Computed values

| Compound | Case | Theory | Remark | Energy cost of removing a neutral HfBr2 group with both fragment and surface held rigid [eV] |
|---|---|---|---|---|
| reconstructed, initially unterminated m-HfO2(001) with 2 Br substituting for each O (2.8 per nm²) | recoil ejection of HfBr2 from the surface, HfBr2 kicked as a unit along the outward surface normal, shared ligands included, bound by 3 Hf-O and 2 Br-Hf bonds, Hf 2.47 Å below the topmost atom, 1.06 nm² supercell, T = 0 K | r2SCAN meta-GGA | not checked against measurements | 14.81 |